| Crystal | Space group | Case | Method | Result | expt. |
|---|---|---|---|---|---|
| cubic Al3Ta3C | Fd-3m | - | r2SCAN | calculated band gap 0.00 eV | - |
| orthorhombic ordered NiIn0.5Ga0.5 | Pmm2 | pair: Ga In | a learned potential | cost of the cheapest exchange of two atoms by a learned potential, in cells that it relaxed and DFT didn't -0.22 eV; height of the lowest other order in the smallest cells, or in any if it lies clearly below the crystal, by a learned potential, in cells that it relaxed and DFT didn't -43 meV per atom | - |
| orthorhombic Pd4La5S | Immm | - | PBEsol | volume 24.8 Å³/atom | - |
| rhombohedral MgLi2B4 | R-3m | spin-orbit: if heavy | r2SCAN with the coupling to phonons | Sommerfeld coefficient γ in r2SCAN, with any correction for spin-orbit coupling 5.34 mJ/(mol K²) | - |
| orthorhombic TiCu2Te3 | C2221 | - | r2SCAN+rVV10 | density 5.86 g/cm³; cohesive energy 3.80 eV/atom | - |
| monoclinic P2S3 | C2 | - | r2SCAN+rVV10 | formation energy -0.18 eV/atom | P2S3 (phase not stated): formation enthalpy = -80 kJ/mol |
| hexagonal WCdN2 | P63mc | without spin polarization | r2SCAN+rVV10 | density 11.34 g/cm³; cohesive energy 5.07 eV/atom; states at Fermi level 0.136 per eV per atom | - |
| orthorhombic InLi2PO2N2 | Pmn21 | - | G0W0 from r2SCAN | electrons' onset of fast impact ionisation by G0W0 10.8 eV; calculated band gap by G0W0, as the ionisation rates use it 4.38 eV; holes' onset of fast impact ionisation by G0W0 8.2 eV; lifetime of electrons 15 eV above the conduction bottom by G0W0 2.15 fs | - |